crystal; space group; system; method; remark; result
VRhSn; F-43m; -; HLE17; -; calculated bandgap 0.39 eV
Rb2KPdCl6; I4/m; -; PET-MAD-S 1.6 (machine-learned potential); -; "G_VRH 7.30 GPa; Young's modulus (Voigt–Reuss–Hill average) 19.68 GPa; elastic stiffness c11 30.94 GPa; elastic stiffness c12 16.95 GPa; elastic stiffness c13 14.32 GPa; elastic stiffness c33 41.07 GPa"
HfNbSe4; P2/m; -; HSE06+D3(BJ); -; heat of formation -1.18 eV atom⁻¹
Bi2O2S; P-3m1; -1% equibiaxial strain in (0001); r2SCAN; without LO-TO splitting; maximum zone-center phonon frequency (no LO-TO splitting) 388 cm^-1
SrCaY2Au4Zn4; C2/m; -; r2SCAN; -; heat of formation -0.69 eV atom⁻¹
Ga2PbBr6; R3; -; rVV10; -; K0 13 GPa
Cu2SnS3; Imm2; +2% equibiaxial strain in (001); PBEsol; without LO-TO splitting; maximum zone-center phonon frequency (no LO-TO splitting) 333 cm^-1
RbCs4F5; C2/m; -; PET-MAD-S 1.6 (machine-learned potential); -; Debye temperature from elastic constants 179.1 K